| formula | space group | system | functional | remark | ³¹P isotropic hyperfine interaction a_iso [MHz] | axial hyperfine parameter b of phosphorus-31 (with A∥ = a + 2b) [MHz] |
|---|---|---|---|---|---|---|
| zinc-blende InP | F-43m | P_i defect, charge 0, spin 1/2, about Cs symmetry, nucleus: P with 4 In at 2.53 to 2.56 Å, 4.93 Å from the atom with the most spin, mean of 2 alike | HSE06 | the isotropic part lacks core polarization | 64.8 | 9.21 |